Cs6TaNbTe8 [P-43m] was studied in PBEsol, where its CBM effective mass equals 0.81 m_0.